When CH$_2$CC* dissociation to CHCC* + H* on the NiSi(111) surface exposing both Ni and Si is calculated with harmonic transition-state theory on RPBE//rev-vdW-DF2, the decadic logarithm of the forward rate coefficient in s⁻¹ at 200 °C is 4.4, the decadic logarithm of the forward rate coefficient in s⁻¹ at 300 °C is 5.9, the decadic logarithm of the forward rate coefficient in s⁻¹ at 400 °C is 7.0 and the log10 of the backward rate constant in site⁻¹ s⁻¹ at 300 °C and unit coverages is 3.3.
When the reaction Si-C + NH3 → Si-NH2 + H-C of one molecule with one Si-C bond in amorphous SiOCN with 11 at.% H (Si$_{40}$O$_{40}$N$_{18}$C$_{10}$H$_{14}$ model) (at one 1.88 Å bond picked as typical, with the attacked Si bonded to 2 O, 1 N and 1 C, and the leaving C to 2 H and 2 Si at angles of 106°, 106° and 129° to the bond) is calculated with PBE0-D3(BJ) on r2SCAN+rVV10 geometries (remark: the glass is a bond-switching model), the calculated zone-centre energy gap of the cell prior to the molecule's arrival is 6.04 eV, the calculated E$_g$(Γ) of the cell in the reactant complex is 6.06 eV, the calculated zone-center band gap of the transition-state supercell is 5.84 eV and the calculated zone-center band gap of the reacted supercell is 6.05 eV.